Calculated properties

Within B3LYP-D4/C-PCM with no outer waters, the [Mg(C2H4O7P2)(H2O)4]²⁻ dianion in the aqueous phase (octahedral, singlet, ligand bound by 2 phosphoryl O, protonated at alcohol O; ligand, in any protonation state: 1-hydroxyethane-1,1-diphosphonate) is found to have a bond length from Mg to the ligand's phosphoryl O of 2.036 Å, a shortest Mg–O(water) distance of 2.117 Å and a length of the longest magnesium–water bond of 2.130 Å.